Computed values

## CH3C(CH2)NH2 adsorbed on Pt(111)
rev-vdW-DF2 results
shortest bond from adsorbate C to surface Pt: 2.08 Å
shortest bond from adsorbate N to surface Pt: 2.12 Å
longest C-C bond length within the adsorbate: 1.52 Å
C-N bond length within the adsorbate: 1.49 Å